Calculated properties

compound & system & theory & remark & Si 2p core-level shift relative to the mean binding energy inside defect-free Si [eV] & initial-state Si 2p CLS vs. the mean line of the defect-free Si interior [eV] & final-state contribution to the Si 2p core-level shift relative to the mean line inside defect-free Si [eV] \\
\hline
SiO2 on Si(001) under 1.5% biaxial tension & Si atom (bonded to 4 Si at 2.35 to 2.37 Å; 2.6 Å from the defect's centre; 8.7 Å into the Si from the interface) at interstitial H (charge -1; 8.8 Å into the Si from the interface) in a stack & PBEsol ΔSCF on HSE06 geometries & atoms' shifts narrowly missed their lab check; one small model of the interface; the frozen core made Si's shifts 12% too large in test molecules & -0.53 & -0.48 & -0.05 \\